DFT results

| crystal | symmetry | case | functional | remark | result |
|---|---|---|---|---|---|
| Σ5 (430)_1/(100)_2 ATGB (rotation axis [001]) in FCC Ag | - | - | DFT (r2SCAN) | not checked against measurements | work of separation relative to the crystal's relaxed free surfaces 1.58 J m⁻²; work of separation of the perfect crystal along the grain boundary planes 2.12 J m⁻² |
| BF3 on bare TiN(111) (Ti termination) | - | molecular adsorption, coverage 1.08 nm⁻² | r2SCAN+rVV10 | this method missed its lab check; the slab's magnetism is unchecked; the slab's magnetism is probably much exaggerated | adsorption energy, negative when adsorption is favourable -1.81 eV |
| product complex (PC) for the abstraction RuCl2(CO)3(g) + H(g) → RuCl(CO)3(g) + HCl(g) | - | doublet spin state | ωB97X-D3(BJ) | - | S − S(separated reactants) at 298 K and 1 bar -85.3 J/(mol K); Hirshfeld partial charge summed over the first reactant's atoms -0.12 e; excess of spin-up over spin-down electrons on the first reactant's atoms 1.00 |
| InGaZnO4 | P2/m | Sn–F defect pair (Sn(Ga)–F(i)), Ga and Zn ordered in rows, charge 0, atom: F with 1 Sn at 2.03 Å, 2 Zn at 2.04 Å and 6 O at 2.38 to 2.45 Å, part of the defect | DFT (r2SCAN) | - | net Bader charge on F in the ground state -0.79 e |
| beta-Si3N4 | - | Mg at the Si position (MgSi), charge -1, spin 1/2, about Cs symmetry, nucleus: Si with 4 N at 1.73 Å, 4.17 Å from the atom with the most spin, mean of 2 alike | PBEsol on HSE06 geometries | - | local spin population from Voronoi analysis 0.000 electrons |
| bare Co(0001) surface | - | surface Co atom (bonded to 9 Co, and to O of the adsorbate; 0.1 Å above the adsorbate-free surface's top heavy atom; one of 3 alike) beside reacted N2O (split into N2 (on Co) and O (on Co)), coverage 1.19 × 10¹⁴ cm⁻² | PBEsol ΔSCF on r2SCAN+rVV10 geometries | other products may be lower; about the mean of a spin-split line | XPS chemical shift of Co 2p3/2 from the substrate component -0.01 eV |
| amorphous SiO2 with 4.1 OH per nm² | - | reaction O-H* + Mo(NtBu)2(NMe2)2 → O-Mo(NtBu)2(NMe2)* + HNMe2 (Mo(NtBu)2(NMe2)2 = bis(tert-butylimido)bis(dimethylamido)molybdenum) at a full inhibitor layer of butylphosphonic acid (bound by BuPO3H2 + OH* → PC4H10O3* + H2O; 3.4 per nm²), less one molecule per cell,, 1.45 nm² cell | r2SCAN+rVV10 | not checked against measurements; one patch of a glass that a learned potential made; the slab has a lower form | energy of the adsorbed products relative to the separated reactants -0.29 eV; ΔE_rxn (separated reactants → separated products) 0.92 eV |
| O-site F dopant in amorphous InGaZnO (In/Ga/Zn = 1/3/2) | - | O site with bonds of 1.79 Å to Ga, 1.94 and 2.10 Å to Zn and 2.41 Å to In before substitution | DD-PBE0 | a learned potential made the glass; not checked against measurements; one site in one model | ΔE for filling V_O with ½F2 (q = 0 → +1, E_F = E_CBM, negative if favorable) -3.04 eV; ΔE for filling V_O with ½F2 (q = +2 → +1, E_F = E_CBM, negative if favorable) -5.62 eV |
| aqueous reaction with reactants HCl and GeCl3(OGeH3) and products GeCl4 and GeH3(OH) | - | 1 M undissociated species in pure water, implicit solvent only | ωB97M-V/SMD//B3LYP-D4 | checked against only a few measurements | Gibbs free energy change for the reaction at 25 °C -12.1 kJ mol⁻¹; electronic energy difference ΔE_el (products minus reactants) -12.4 kJ mol⁻¹ |
| reaction Al(CH3CH(CH2)CH3)(CH2CHCH2)* → Al(CH3CH(CH2)CH3)* + CH2CHCH2* on Al/Ir-terminated IrAl(110) | - | - | optB88-vdW//rev-vdW-DF2 | the same calculation in rev-vdW-DF2 missed its lab check | forward activation barrier from the adsorbed reactant 0.29 eV |
| PtAl | P213 | Pt-on-Al antisite defect (PtAl) | RPBE + defect scattering theory | not checked against measurements; only the initial slope, as a whole at.% may add far less; may not be converged with the cell's size; spin-orbit coupling would change it | Δρ_0/c in the dilute limit 68.2 μΩ cm per at.% |
| gas-phase reaction Cu(P(CH3)3)(acac) → Cu(P(CH3)3) + acac | - | acac: acetylacetonate | a collision-limit estimate on ωB97M-V//PBE0-D3(BJ) with Lindemann falloff | not checked against measurements | log10 of the upper limit to the rate constant in s⁻¹ at 300 °C in 100 Pa of N2 -18.5 |
| the aqueous cleavage of the Si-Si bond of Si(SiH3)F2-SiH3 (a cluster model of silicon) by HCl | - | 3 further explicit waters, etchant at 1 mol/L, its parts already together, associative path | DLPNO-CCSD(T)/CBS//B3LYP-D4 plus ωB97M-V/SMD solvation | this method missed its lab check | overall free-energy barrier ΔG‡ (25 °C, largest climb from the reactants or any earlier minimum) 124.8 kJ mol⁻¹; log10 of the Eyring rate constant per bond (s⁻¹) at 25 °C and 1 M preassociated etchant -9.1 |
| clean (111) surface of iridium with adsorbed chlorotrimethylsilane | - | molecular adsorption, coverage 0.98 nm⁻² | rev-vdW-DF2 | at best metastable, as a reacted form is lower in r2SCAN+rVV10 | shortest Cl_ads–Ir_surf bond distance 2.62 Å |
| the first intermediate in the aqueous cleavage of the Si-O bond of Si(OH)3-OSi(OH)3 (a cluster model of SiO2) by acetic acid | - | 3 further explicit waters, etchant at 1 mol/L, associative path; at this point: adduct | B3LYP-D4/C-PCM | - | r(Si–O_leaving) 1.661 Å |
| amorphous In-Ga-Zn oxide (In:Ga:Zn = 4:2:3) | - | O atom (bonded to 3 In and 1 Zn; 2.95 Å from the defect) at interstitial H (charge -1; as H on metal; nearest metals In at 1.8 Å, Zn at 2.3 Å, In at 2.8 Å, Zn at 3.0 Å and Zn at 3.1 Å) | DFT (r2SCAN) | such values missed their lab check; a learned potential made the glass; usually not the lowest form at this charge | C_Q (e²qQ/h) of ¹⁷O -2.40 MHz; η (EFG) 0.49 |
| first saddle point on the reaction path for In–N bond rupture by H3PO4 in water-solvated In(OH)2(H2O)-NH2 (cluster model for InN) | - | 3 further explicit waters, etchant at 1 mol/L, a path on which the metal first binds the new group; at this point: In-O forms | ωB97M-V/SMD//B3LYP-D4 | - | bond order (Wiberg) of the In–N linkage to the departing fragment 0.40; IAO net charge q(In) of the central atom 1.60 e; IAO charge on the leaving N -0.80 e; Wiberg bond index of the forming In–O bond 0.09 |
| aqueous reaction with reactants H2O2 and Si(GeH3)3(OSiH3) and products H2O and Si(GeH3)2(OGeH3)(OSiH3) | - | 1 M undissociated species in pure water, implicit solvent only | DLPNO-CCSD(T)/CBS//B3LYP-D4 plus ωB97M-V/SMD solvation | checked against only a few measurements | Gibbs free energy change for the reaction at 25 °C -452.1 kJ mol⁻¹ |
| Mg,O-codoped wurtzite GaN with 2.08% of the cation sites occupied by Mg and 2.08% of the anion sites by O | - | σ = 0, monodomain, single SQS configuration, Ga47MgN47O | DFT (LDA) | not checked against measurements | 33 component of the piezoelectric stress tensor e 0.84 C/m²; 31 component of the piezoelectric stress tensor e -0.47 C/m²; 15 component of the piezoelectric stress tensor e -0.33 C/m²; thin-film piezoelectric stress constant e31,f (clamped) -0.68 C/m² |
| the gas-phase reaction TaF4(OEt) → TaF4(OH) + C2H4 | - | - | ωB97M-V//PBE0-D3(BJ) | not checked against measurements | enthalpy change of the reaction at 298 K 72.2 kJ mol⁻¹; G(products) − G(reactants) at 298 K and 1 bar 28 kJ mol⁻¹; G(products) − G(reactants) at 500 K and 1 bar -6 kJ mol⁻¹; G(products) − G(reactants) at 700 K and 1 bar -39 kJ mol⁻¹ |
| In-Ga-Zn oxide (amorphous, 2:2:1 metal atomic ratio) | - | O atom (bonded to 1 In and 2 Ga; 2.03 Å from the defect) at interstitial H (charge -1; as a hydroxyl; nearest metals Ga at 2.3 Å, In at 2.7 Å, Ga at 2.9 Å, In at 2.9 Å and Ga at 2.9 Å) | DFT (r2SCAN) | not checked against measurements; a learned potential made the glass; metals trap two of the electrons, and in HSE06 such forms are almost never as stable as charge +1; without the cell's charged background, about 0.2 eV higher per unit of positive charge; with the core hole its sign may differ | initial-state ΔBE(O 1s) vs. the O mean in the defect-free film -0.07 eV; initial-state O 1s core-level binding energy shift relative to the same atom in the defect-free structure 0.14 eV |
| diamond cubic Si | Fd-3m | Ga–S defect pair (GaSi–SSi), charge +1, atom: Ga with 3 Si at 2.37 Å and 1 S at 2.64 Å, part of the defect | PBEsol ΔSCF on r2SCAN geometries | such values missed their lab check, which had only other elements; one k-point can split like atoms by about 0.3 eV | Ga 2p core-level binding energy shift relative to substitutional Ga on the Si site in charge state -1 1.26 eV |
| cleavage of hydrogen from surface-bound CH3CH2CH2C, with CH3CH2CHC and H both staying adsorbed, on Al3Ti(110) terminated by aluminum | - | - | rev-vdW-DF2 | not checked against measurements | reaction energy relative to isolated adsorbed species, without coadsorbate interactions 0.26 eV |
| pristine Cu(111) | - | reaction pyrrole → C4H4N* + H* (by C-H scission), 0.88 nm² supercell | r2SCAN+rVV10 | this method missed its lab check on barriers | activation energy E_a referenced to the adsorbed state 1.39 eV; transition-state energy referenced to the reactants at infinite separation 0.49 eV |
| HfCp2Cl2 adsorbed on Ru(0001), with a full layer of H in fcc hollows | - | coverage 0.99 per nm², intact | r2SCAN+rVV10 | not checked against measurements | adsorption energy, negative when adsorption is favourable -0.77 eV |
| gas-phase ligand-exchange reaction SnCl4 + Si2H6 → SnHCl3 + SiH3SiH2Cl | - | - | ωB97M-V//ωB97X-D3(BJ) | not checked against measurements | ΔH of reaction at 298 K -18.2 kJ mol⁻¹; Δ_rG(100 °C, 1 bar) -28.7 kJ mol⁻¹; Δ_rG(200 °C, 1 bar) -31.6 kJ mol⁻¹; Δ_rG(300 °C, 1 bar) -34.5 kJ mol⁻¹; Δ_rG(400 °C, 1 bar) -37.5 kJ mol⁻¹ |
| amorphous In-Zn mixed oxide with a molar In-to-Zn ratio of 1:1 | - | In atom (bonded to 6 O; 2.61 Å from the defect) at interstitial H (charge +1; as a hydroxyl; nearest metals Zn at 2.5 Å, In at 2.6 Å, In at 2.6 Å, Zn at 2.6 Å and Zn at 2.9 Å) | LAK on r2SCAN geometries | such values missed their lab check, which had only other elements; a learned potential made the glass; includes a lasting rearrangement of the glass | indium-115 quadrupolar coupling C_Q -178 MHz |
| the reaction PH* → H* + P* on Mo/N-terminated β-Mo2N(001) | - | - | rev-vdW-DF2 | this method missed its lab check; the program warned about an electronic state; the saddle is mainly another motion than the bond's breaking | forward activation barrier from the adsorbed reactant 0.30 eV |
| aqueous [Ru(C4H5NO4)(H2O)3]⁺ | - | octahedral, doublet, ligand bound by 1 amine N and 2 carboxyl O; ligand, in any protonation state: iminodiacetate | B3LYP-D4/C-PCM with no outer waters | - | O-H bond distance (most positive H) 0.973 Å; zero-point energy 470.8 kJ mol⁻¹; CN of Ru 6 |
| Co substituting for Al at the Σ5 (310)[001] symmetric tilt grain boundary in θ-CuAl2 | - | one solute atom per 0.91 nm² | DFT-PBEsol | not checked against measurements; a lower, rearranged form isn't counted | change in ideal work of separation per segregant atom, Rice-Wang thermodynamic model, segregant at its most favourable site on either fracture surface (negative if embrittling) 0.67 eV |
| Ruddlesden-Popper Sr2TiO4 | - | (001) film at -3% biaxial strain, space group Cmce | r2SCAN+rVV10 | not checked against measurements | VBM O fraction 0.96; proportion of the conduction band edge derived from titanium states 0.95 |
| a-HfO2 with a surface OH coverage of 6.7 per nm² | - | reaction [C6H5S]* + HfCp(NMe2)3 → NMe2* + [C6H5S]Hf(C5H5)(NMe2)2 (HfCp(NMe2)3 = (cyclopentadienyl)tris(dimethylamido)hafnium) at a full inhibitor layer of benzenethiol (bound by PhSH + OH* → C6H5S* + H2O; 4.2 per nm²), less one molecule per cell,, 1.19 nm² supercell | rev-vdW-DF2//r2SCAN+rVV10 | not checked against measurements; from a constrained structure, not a true saddle; one patch of a glass that a learned potential made | transition-state energy referenced to the reactants at infinite separation 0.92 eV; activation energy E_a referenced to the adsorbed state 1.69 eV |